{"formula": "TiAl3 (112)/CaO2 (001) interface", "xc": "r²SCAN+rVV10", "remark": "this method failed a lab check: work of separation", "work of interfacial separation [J/m²]": 7.96}
{"formula": "BaO (100)/LaTaO4 (100) interface", "xc": "r²SCAN+rVV10", "work of interfacial separation [J/m²]": 1.21, "shortest film–substrate distance [Å]": 2.31, "interfacial dipole energy [eV]": -1.64}
{"formula": "R-3m Ca2PI(0001) on P-3m1 HfS2(0001)", "xc": "r²SCAN+rVV10", "work of interfacial separation [J/m²]": 0.14, "shortest film–substrate distance [Å]": 3.65, "interfacial dipole energy [eV]": -0.28}
{"formula": "Ag (111)/Ca2ZnN2 (001) interface", "xc": "r²SCAN+rVV10", "remark": "this method failed a lab check: work of separation", "work of interfacial separation [J/m²]": 0.89}
{"formula": "Cmce Ga(001) on Pmn21 Cu2MgSiS4(110)", "xc": "r²SCAN+rVV10", "remark": "this method failed a lab check: work of separation", "work of interfacial separation [J/m²]": 0.48}
{"formula": "tetragonal ZrO2 (001)/Sr3Sn2O7 (100) interface", "xc": "r²SCAN+rVV10", "work of interfacial separation [J/m²]": 1.09, "shortest film–substrate distance [Å]": 2.05, "interfacial dipole energy [eV]": 2.62}
{"formula": "Ca2Al2O5 (010)/LiB3O5 (100) interface", "xc": "r²SCAN+rVV10", "work of interfacial separation [J/m²]": 1.90, "shortest film–substrate distance [Å]": 1.43, "interfacial dipole energy [eV]": -0.34}
{"formula": "W5Si3 (101)/W2C (010) interface", "xc": "r²SCAN+rVV10", "work of interfacial separation [J/m²]": 5.38, "shortest film–substrate distance [Å]": 1.97, "CPD [eV]": 0.05}
{"formula": "Pnma Ca2SiO4(010) on C2/c Ta2O5(100)", "xc": "r²SCAN+rVV10", "work of interfacial separation [J/m²]": 1.58, "shortest film–substrate distance [Å]": 2.03, "interfacial dipole energy [eV]": -1.99}
{"formula": "Fm-3m TbAs(100) on F-43m GaN(110)", "xc": "r²SCAN+rVV10", "remark": "this method failed a lab check: work of separation", "work of interfacial separation [J/m²]": 1.01}
{"formula": "KF (100)/AlGaN2 (100) [wurtzite (11-20)] interface", "xc": "r²SCAN+rVV10", "work of interfacial separation [J/m²]": 1.18, "shortest film–substrate distance [Å]": 1.99, "interfacial dipole energy [eV]": -5.32}
{"formula": "Cu (001)/TaSi2 (0001) (C40 type) stack", "xc": "r²SCAN+rVV10", "work of separation (WoS) [J/m²]": 3.71, "min(W_sep, 2γ_metal) [J/m²]": 3.71, "contact angle [deg]": 33, "vertical distance across the interface [Å]": 1.87}
{"formula": "hexagonal CdS (10-10)/TbPO4 (100) interface", "xc": "r²SCAN+rVV10", "work of interfacial separation [J/m²]": 0.39, "shortest film–substrate distance [Å]": 2.33, "interfacial dipole energy [eV]": 0.42}
{"formula": "TiN (001)/ThO2 (110) (fluorite type) stack", "xc": "r²SCAN+rVV10", "remark": "this method failed a lab check: a work of adhesion's change between two substrates", "work of separation (WoS) [J/m²]": 1.15, "min(W_sep, 2γ_metal) [J/m²]": 1.15, "contact angle [deg]": 111}
{"formula": "Ni3Sn4 (001)/TiSi2 (001) (Fddd) interface", "xc": "r²SCAN+rVV10", "work of interfacial separation [J/m²]": 2.57, "shortest film–substrate distance [Å]": 2.30, "CPD [eV]": 0.72}
{"formula": "CuAl (11-2)/β-W (110) interface", "xc": "r²SCAN+rVV10", "work of interfacial separation [J/m²]": 4.67, "shortest film–substrate distance [Å]": 2.52, "CPD [eV]": 0.26}